Calculated properties

β-BiFeO3 (space group Pnma) was studied in hybrid DFT (HSE06), where its maximum magnetic moment on an individual atom equals 4.00 μ_B, its spontaneous magnetization equals 0.00 T and its energy gain of the FM state over the most stable alternative spin configuration equals -179 meV per magnetic atom. Experiment gives BiFeO3 (R3c) a saturation magnetisation of 0.0013 T (298 K, approximate, epitaxial film of an antiferromagnet). Experiment gives BiFeO3 (perovskite, R3c) an ordered moment of 3.7 μB (for Fe, neutron diffraction).
Within hybrid DFT (HSE06), HgCd3Se4 (space group P-43m) is found to have a calculated E_g of 1.1 eV.
Within r2SCAN+rVV10, MgInAlTe4 (space group I-4) is found to have a rigidity modulus of 16 GPa and a Young's modulus of 41 GPa.
BaRhSb2 (space group Cmcm) was studied in DFT (r2SCAN), where its rigidity modulus equals 29 GPa and its Young's modulus equals 77 GPa.
The (221) surface of Ta2MoIr (space group P42/mmc) was studied in DFT (r2SCAN), where its workfunction equals 4.2 eV.
Within hybrid DFT (HSE06), HfZr3N (space group Pmn21) is found to have a calculated E_g of 0.0 eV.
hcp Hf (space group P63/mmc) was studied in r2SCAN+rVV10, where its density equals 13.42 g cm⁻³, its E_coh equals 6.69 eV/atom and its DOS(E_F) equals 0.615 per eV per atom. Experiment gives it a density of 13.1 g/cm³ (hcp, 293 K) and a cohesive energy of 619.2 kJ/mol (atomisation enthalpy).
A (001)-oriented surface of WGe2 (space group Pnma) was studied in DFT (r2SCAN), where its surface formation energy equals 1.9 J/m2.
Within DFT (r2SCAN), Zn5Al4 (space group I4/mmm) is found to have a density of 5.29 g cm⁻³, a decomposition energy (negative if stable) of 40 meV atom⁻¹, an E_coh of 2.37 eV/atom and a DOS(E_F) of 0.28 per eV per atom.
Ra2WO5 (space group P1) was studied in an optimally tuned hybrid with spin-orbit coupling, where its calculated E_g equals 5.0 eV.
Li2CdSiTe4 (space group I-42m) was studied in r2SCAN+rVV10, where its E_f equals -0.6 eV/atom.
A (011)-oriented surface of Pb2O(CO3) (space group P212121) was studied in r2SCAN+rVV10, where its χ (semilocal DFT) equals 2.25 eV and its semi-local DFT ionization potential (IP) equals 6.04 eV.
Within an estimate of Ce³⁺'s light (r2SCAN+U ΔSCF and a learned potential's force constants, scaled to measurement), La3Si2O7Cl3 (space group P21) is found to have a predicted energy of the 5d–4f luminescence of Ce³⁺ of 3.43 eV.
Within hybrid DFT (HSE06), Li2Ge2O5 (space group Ccc2) is found to have a calculated smallest direct band-gap energy E_g,dir of 5.50 eV, a density of 3.49 g cm⁻³ and a decomposition energy (negative if stable) of -1 meV atom⁻¹.
La2AlTe (space group Cmcm) was studied in r2SCAN+rVV10, where its lowest energy change on exchanging the positions of two dissimilar atoms equals 1.00 eV.
SrZn2Te3 (space group Cc) was studied in r2SCAN+rVV10, where its rigidity modulus equals 16 GPa and its Young's modulus equals 43 GPa.